CuMgO2 (No. 141), (001) slab, d_slab = 4.5 Å by LDA (remark: doubtful) -> slab thickness between the outermost nuclei 2.438 Å